formula, symmetry, functional, convex hull distance ΔE_hull [meV/atom], cohesive energy [eV/atom], D_calc [g cm⁻³]
lanthanum aluminum rhodium oxide (La₃Al₂RhO₉), No. 164, r²SCAN, 43, 6.50, 7.03